Calculated properties

Within DFT-HSE06, LuMoO4Br (P-1) (-0.8% uniaxial strain along [001]) is found to have a calculated smallest direct gap of 3.324 eV, an energy relative to the unstrained cell of 0.346 meV/atom and a uniaxial stress, positive in tension of -0.790 GPa.
Within DFT-r2SCAN, NiWS4 (P2/c) is found to have a volume of 16.6 Å³/atom.
Ti2FeAl3 (R-3m) was studied in PET-OMat-S (machine-learned potential), where its volume equals 15.1 Å³/atom.
Within DFT-HSE06, BaAlSb2O8 (P-3m1) is found to have a formation energy of -1.61 eV/atom.
CoAuSn4 (P4/mmm) was studied in PET-OMat-S (machine-learned potential), where its bulk modulus equals 68 GPa.
ordered Si0.5Ge0.5O2 (P1) was studied in MACE-MPA-0 (machine-learned potential), where its energy of mixing from GeO2 and SiO2 in the C2 structure equals 11.86 meV/atom.
MgCdSSe (P3m1) (at 1.5 GPa) was studied in PET-OMAD-S (machine-learned potential), where its mean lattice thermal conductivity at 300 K equals 6.533 W/(m K), its lattice thermal conductivity across the c axis at 300 K equals 6.843 W/(m K), its lattice thermal conductivity along the c axis at 300 K equals 5.914 W/(m K) and its mean lattice thermal conductivity at 300 K with a single isotope of each element equals 6.695 W/(m K).
SrNa2SiTe4 (I-42m) was studied in DFT-r2SCAN, where its electron effective mass equals 0.39 m_e.
BeCu2SiS4 (I-42m) ((100) in-plane biaxial strain of +2%) was studied in HSE03, where its calculated smallest direct gap equals 2.554 eV.
In3SiCN3 (Pm) was studied in PET-OMat-S (machine-learned potential) (remark: without LO-TO splitting), where its highest zone-center phonon equals 736 cm-1.
ZrAgGa (P-6m2) was studied in DFT-PBEsol, where its elastic Debye temperature equals 347.4 K.
Within DFT-PBEsol, CsPbCl3 (Cmcm) is found to have a calculated band gap of 3.14 eV.